First-principles data

[HISS] Hf2Ti2Se5S3 (P1): hole conductivity effective mass (directional harmonic mean) = 0.265 mₑ
[r2SCAN-L] Cu2AlGaTe4 (No. 82): hole conductivity effective mass (directional harmonic mean) = 0.246 mₑ
[optB88-vdW] Mg2Cd2Zn2Se5S (No. 5): hole conductivity effective mass (directional harmonic mean) = 0.332 mₑ
[GGA-PBEsol] Ba2Ra4As3I3 (No. 2) (remark: doubtful): hole conductivity effective mass (directional harmonic mean) = 1.260 mₑ